{"compound": "Au2BiScO4", "space_group": "P-3m1, #164", "method": "HSE06", "computed smallest direct gap [eV]": 2.904}
{"compound": "InCuO", "space_group": "Cmme", "method": "r²SCAN+D3(BJ)", "remark": "doubtful", "density of states within about 0.2 eV of the Fermi level [states/eV per atom]": 0.104}
{"compound": "WZrSe2Te2", "space_group": "P3m1, #156", "method": "HSE06", "computed band gap [eV]": 0.0}
{"compound": "SrPbAsBr", "space_group": "Pmm2, #25", "method": "PBE+D3+SOC", "remark": "doubtful", "mean electron effective mass [m_e]": 0.97}
{"compound": "Tl6SeO6", "space_group": "R-3, #148", "method": "mBJ", "computed smallest direct gap [eV]": 2.226}
{"compound": "HfZrS3Se", "space_group": "P3m1, #156", "system": "under biaxial strain of +2.4% in the (0001) plane", "method": "MACE-MPA-0+D3(BJ) (machine-learned potential)", "remark": "without LO-TO splitting", "highest zone-center phonon frequency [cm-1]": 308}
{"compound": "wurtzite MgTe", "system": "under biaxial strain of -2% in the (11-20) plane", "experiment": "unstrained MgTe (wurtzite, P63mc): a = 4.52, c = 7.33 Å, density 3.86 g/cm³ (calculated density)", "method": "PBEsol", "lattice constant a [Å]": 4.521, "lattice constant c [Å]": 7.266, "density [g/cm³]": 3.841, "mean distance to the nearest neighbour [Å]": 2.768, "shortest distance from Mg to its first shell of neighbours [Å]": 2.768, "longest distance from Mg to its first shell of neighbours [Å]": 2.780}
{"compound": "ZrSnS4", "system": "2D slab", "method": "PBEsol", "ionization energy [eV]": 6.5}
{"compound": "sinoite (Si2N2O)", "system": "under biaxial strain of +3% in the (100) plane", "method": "PBEsol", "hole mass (harmonic mean over directions) [m_e]": 2.317, "energy relative to the unstrained cell [meV/atom]": 18.87, "mean in-plane stress, positive in tension [GPa]": 8.618}
{"compound": "Sc2Pt8GaSb", "space_group": "R3m, #160", "system": "at 6 gigapascals", "method": "PBE", "density of states within about 0.4 eV of the Fermi level [states/eV per atom]": 0.452}
{"compound": "Nd2Ir2O7 pyrochlore", "system": "under biaxial strain of +3% in the (001) plane", "method": "PBE", "volume [Å³/atom]": 13}
{"compound": "Co2NiAg", "space_group": "P3m1", "system": "-1% uniaxial strain along [0001]", "method": "PBEsol", "volume [Å³/atom]": 12}